First-principles data

crystal	symmetry	system	method	remark	result
SnPtO4	P2/m	-	DFT (LDA)	-	hole conductivity effective mass (directional harmonic mean) 1.610 m_0
cesium potassium lithium sulfide CsKLi2S2	P4mm, No. 99	-	MACE-MPA-0 (machine-learned potential)	without LO-TO splitting	maximum zone-center phonon frequency (no LO-TO splitting) 368 cm-1
sodium thallium telluride NaTlTe2	P-4m2, No. 115	-	PET-MAD-S 1.6 (machine-learned potential)	-	E_form -0.51 eV per atom
magnesium indium tin oxide MgIn2SnO6	P-3m1, No. 164	-	DD-RSH-CAM+SOC	-	computed electronic band gap 2.36 eV
rubidium lithium gallium sulfide RbLiGa2S4	I-4, No. 82	+2% biaxial strain in the (100) plane	PET-OMAD-S (machine-learned potential)	without LO-TO splitting	maximum zone-center phonon frequency (no LO-TO splitting) 354 cm-1
Nb-V-Pt compound Nb6VPt	Pm-3, No. 200	-	hybrid DFT (HSE06)	-	cell volume per atom 17.0 Å3/atom
Ca-Au compound Ca2Au3	P-3m1, No. 164	-	DFT (r2SCAN)	-	cell volume per atom 25.3 Å3/atom
Ti-Zr-Bi compound TiZrBi	I4/mmm, No. 139	-	HSEsol	-	near-Fermi-level density of states (DOS, window half-width ≈ 0.4 eV) 0.686 states/eV per atom
magnesium manganese chromium selenide MgMnCr4Se8	F-43m, No. 216	-	hybrid DFT (HSE06)	-	computed electronic band gap 1.30 eV
MoCu3	Fm-3m	-	SevenNet-0 (machine-learned potential)	-	cell volume per atom 12.9 Å3/atom
Ba-Pd-Zn-Ga compound BaPdZn2Ga	Imm2, No. 44	at 2 GPa	r2SCAN+SOC	-	cell volume per atom 21.0 Å3/atom
MgCdGe2P4	I-4, No. 82	-	optPBE-vdW	-	hole conductivity effective mass (directional harmonic mean) 0.234 m_0
Mg5ZnS2Te4	P3m1, No. 156	-1.2% biaxial strain in the (0001) plane	DFT (r2SCAN)	without LO-TO splitting	maximum zone-center phonon frequency (no LO-TO splitting) 377 cm-1
Nb-W-Pt compound Nb6WPt	I4/mmm, No. 139	-	DFT-PBEsol	-	elastic stiffness constant C33 318.6 GPa; elastic stiffness constant C44 74.34 GPa; ν_H 0.350; longitudinal sound velocity v_l (polycrystalline) 5.208 km s⁻¹; transverse elastic wave velocity in the polycrystal 2.501 km s⁻¹; Debye temperature derived from elastic moduli 325.9 K
GeSc2STe3	R3m, No. 160	-1% biaxial strain in the (0001) plane	r2SCAN+rVV10	without LO-TO splitting	maximum zone-center phonon frequency (no LO-TO splitting) 295 cm-1
Al4GeO8	C2/m, No. 12	-	DSH	-	computed minimum direct band gap 8.076 eV
calcium nickel oxide CaNi4O8	R-3m, No. 166	-0.5% uniaxial strain along [0001]	DFT (LDA)	-	computed electronic band gap 0.00 eV
Ag4Br2I5Cl	Cm, No. 8	-	r2SCAN+D3(BJ)	-	cell volume per atom 31.2 Å3/atom
In4AlSb3P2	Cm, No. 8	-0.5% biaxial strain in the (001) plane	PET-OMAD-S (machine-learned potential)	-	strain energy E_s 0.333 meV per atom; average in-plane stress (σ_xx + σ_yy)/2 (tensile > 0) -0.360 GPa
Ti-Pb compound Ti3Pb	P63/mmc, No. 194	-	DFT (r2SCAN)	-	cell volume per atom 18.4 Å3/atom
In3Al4P6As	R3m, No. 160	-	SCAN	doubtful: it includes the strain energy of another functional's geometry	E_form -0.53 eV per atom
sodium gold tin telluride NaAu3SnTe4	P-43m, No. 215	-	DFT (r2SCAN)	doubtful	near-Fermi-level density of states (DOS, window half-width ≈ 0.2 eV) 0.438 states/eV per atom
VMoN	P31m	on the lattice of TiMoN	HISS	-	computed electronic band gap 0.00 eV
KRbTeSe	P3m1	-	DFT (r2SCAN)	-	hole conductivity effective mass (directional harmonic mean) 1.305 m_0